Computed values

With harmonic transition-state theory on RPBE//rev-vdW-DF2, we obtain for the reaction CH3C(CH2)NC(CH3)NCCH2* → CH2C(CH2)NC(CH3)NCCH2* + H* on Ni-terminated δ-Ni2Si(100) (axes b < a < c) a lg(k_fwd/s⁻¹) at 200 °C of 4.7, a lg(k_fwd/s⁻¹) at 300 °C of 6.1, a lg(k_fwd/s⁻¹) at 400 °C of 7.1, a base-10 logarithm of the per-site reverse rate constant in s⁻¹ at 300 °C and unit coverages of 8.5 and a reactive sticking coefficient at 300 °C (log10) of -3.3.
Calculations on a Ga atom (bonded to 3 C, and to N of the surface) of intact adsorbed GaEt3 on amorphous Si3N4 with 4.3 NH2 and 4.3 NH per nm² (coverage 0.86 per nm²) with HSE06 ΔSCF on r²SCAN+rVV10 geometries (remark: not checked against measurements; one small patch, and a learned potential made the glass; the surface is metastable, as it has a lower form) yield a core-level Ga 2p3/2 binding-energy shift (relative to Ga bonded to 3 C in gaseous GaEt3) of -2.73 eV.
Calculations on the reaction Cl* + H* → HCl(g) (recombinative desorption) at the two atoms of one dimer (Si-Cl and Si-H) on otherwise H-covered Si(001)-2×1 under −1.5% in-plane strain (surface supercell of 2.29 nm²) with ωB97M-V//r²SCAN+rVV10 (remark: r2SCAN+rVV10 missed its lab check on barriers; the saddle may be that of another motion) yield a ΔE‡ of 2.84 eV, a reverse reaction barrier relative to the adsorbed product state of 0.00 eV and an effective energy barrier including the desorption step (largest climb from any state to any later state) of 3.17 eV.
With DFT (r2SCAN), we obtain for a N vacancy defect in boron nitride (BN) in #216 (net charge +3 e) (remark: such values missed their lab check) a N 1s core-electron binding energy shift ΔCEBE referenced to defect-free bulk (initial-state model, mean of 12 atoms at a distance of 2.5 Å from the defect centre) of 2.23 eV.
Calculations on a vacancy–F defect pair (Vac_{Zr}–F_{O}) in monoclinic zirconium(IV) oxide (charge -3, on the O site with 3 Zr at 2.05 to 2.16 Å, atom: F with 2 Zr at 2.08 to 2.18 Å and 2 O at 2.52 to 2.69 Å, part of the defect) with r²SCAN ΔSCF (remark: such values missed their lab check, which had only other elements) yield a F 1s BE shift referenced to the fluorine-on-oxygen defect with charge +1 of -1.84 eV, an initial-state component of the F 1s XPS chemical shift, referenced to fluorine substituting for oxygen in the +1 charge state of -1.77 eV and a final-state component of the F 1s CLS (vs. F_O with q = +1) of -0.07 eV.
Calculations on interstitial O at the coincidence interface of tetragonal MoSi2(110) with β-Si3N4(0001) (1 solute per 0.53 nm², 3:1 surface unit cell match, twist angle 29.9°, Si3N4 strain 3.1% and 2.8%) with RPBE (remark: the same calculation in r2SCAN missed its lab check; an idealized interface, with no sites tried inside the Si3N4; the fracture surfaces are metastable; includes a transfer of charge that parted faces wouldn't have) yield a solute-induced change in the work of separation per solute atom in the Rice-Wang model, solute on the Si3N4 side after fracture (negative = embrittling) of 1.83 eV.
Calculations on the third intermediate in the aqueous cleavage of the Si-O bond of Si(OH)F2-OH by H3PO4 (3 further explicit waters, etchant at 1 mol/L, associative path; at this point: adduct) with B3LYP-D4/C-PCM yield a d(Si–O) for the bond to the leaving group of 1.867 Å.
Calculations on an adlayer of dmbd on Ru(0001) (1.02 nm² cell, dmbd: 2,3-dimethylbutadiene) with RPBE//rev-vdW-DF2 (remark: not checked against measurements; a forced packing, past saturation) yield an average chemisorption or physisorption energy per adsorbate at 3.9 per nm², negative if bound of 1.25 eV.
Calculations on a surface Hf atom (bonded to 6 O, and to I of the adsorbate; 1.5 Å below the adsorbate-free surface's top heavy atom) beside the adsorbed product of the step O-HfI3* + H2O → O-HfI2(OH)* + HI (earlier: HfI4 binds at O-H and loses I as HI) on hydroxylated monoclinic HfO2(-111) surface (2.3 terminal OH/nm², 2.3 bridging OH/nm²) (coverage = 0.76/nm2) with r²SCAN on r²SCAN+rVV10 geometries (remark: the product may have lower forms) yield a ground-state partial charge on Hf from Bader analysis of 2.63 e and a Bader charge on core-ionised Hf, counting the hole's positive charge of 2.70 e.
With hybrid DFT (HSE06), we obtain for Al on La's site in hexagonal La2O3 in P-3m1 (in its lowest form at each charge) (remark: the supercell may bias an open shell's anisotropy; not checked against measurements) a ΔE_form at ε_vol = -1.5% (hydrostatic), q = +1, E_F at VBM of -38 meV, a ΔE_form at ε_vol = +1.5% (hydrostatic), q = +1, E_F at VBM of 19 meV, a formation energy at -2% (001) biaxial strain relative to the unstrained crystal, charge state +1, Fermi level at the valence band maximum of -432 meV, a formation energy at +2% (001) biaxial strain relative to the unstrained crystal, charge state +1, Fermi level at the valence band maximum of 373 meV, a formation energy at -1% strain under [100] uniaxial stress relative to the unstrained crystal, charge state +1, energetically most favourable orientation, Fermi level at the valence band maximum of -21 meV and a formation energy at +1% strain under [100] uniaxial stress relative to the unstrained crystal, charge state +1, energetically most favourable orientation, Fermi level at the valence band maximum of 7 meV.
With rev-vdW-DF2, we obtain for N2H4 on W(110) bearing a (2×1) half layer of O at threefold sites (not dissociated, surface concentration 0.88E14 cm-2) (remark: not checked against measurements) a binding energy to the surface (negative if bound) of -1.54 eV.
With DFT (PBEsol), we obtain for strontium-doped ZrO2 in the polar Pca2_1 phase, Sr on 6.25% of cation sites with compensating V_O on 3.12% of O sites (single-domain (001) epitaxial film at 0% in-plane biaxial strain, single Zr30Sr2O62 SQS, 1 ∥ long axis, 3 ∥ polarization defined relative to the fluorite phase) (remark: not checked against measurements) a stiffness coefficient C11 of 327 GPa, a stiffness coefficient C22 of 327 GPa, a stiffness coefficient C33 of 332 GPa, a stiffness coefficient C23 of 112 GPa, a stiffness coefficient C13 of 108 GPa and a stiffness coefficient C12 of 132 GPa.
With DFT (PBEsol), we obtain for interstitial C in rutile SnO2 in P42/mnm (in the lowest form on its migration path) (remark: a rival form or path lies close; not checked against measurements) a charge-state +4 relaxation volume, Fermi level pinned to the valence band edge of 8.4 Å³ and a relaxation volume for q = +4, E_F at the CBM of 42.7 Å³.
With HSE06 on r²SCAN geometries, we obtain for an H atom (neighbours Zn at 1.78 Å (which has 3 O), Zn at 1.80 Å (3 O); nearest O at 2.45 and 2.48 Å; H at 1.52 Å) at an O vacancy holding two H (charge +1; as two H on metals; the missing O was bonded to 2 Ga and 1 Zn; nearest metals Ga at 2.0 Å, Zn at 2.0 Å, Ga at 2.4 Å, Zn at 3.1 Å and Ga at 3.2 Å) in amorphous gallium-zinc oxide (1:1 Ga:Zn) (remark: a learned potential made the glass; the structure isn't a minimum in HSE06; this form is never the stable one in HSE06) a s contribution to the local spin moment in the PAW sphere of 0.122 electrons.
Calculations on a native O interstitial in indium gallium zinc oxide (InGaZnO4) in #10 (Ga and Zn ordered in rows, charge 0, C1 but nearly Cs symmetry, atom: the defect's O, with 1 O, 1 Ga and 1 In as neighbours) with DFT (r2SCAN) yield an ω_E (stiffest axis, all other atoms clamped) of 718 1/cm, an Einstein-oscillator wavenumber ν̃_E for one atom vibrating along its second-stiffest axis in an otherwise rigid lattice of 598 1/cm and an Einstein-oscillator wavenumber ν̃_E for one atom vibrating along its axis of smallest force constant in an otherwise rigid lattice of 187 1/cm.
With LC-ωPBE-D3(BJ)/SMD//B3LYP-D4, we obtain for In–P bond oxidation in InCl2(H2O)-PH2 (InP cluster model) by aqueous H2O2 (multistep oxidation in 1 M etchant with 3 extra explicit solvent waters) (remark: this method missed its lab check; the metal has fewer neighbors than in many solids, so may react far more easily than its film; the metal may hold too few waters; ωB97M-V's barriers on metals are below measured ones) a largest free energy barrier at 25 °C measured from the reactants or any preceding minimum of 126.0 kJ mol⁻¹ and a lg(k/s⁻¹) per bond from Eyring theory at 25 °C and c(etchant) = 1 mol/L of -9.3.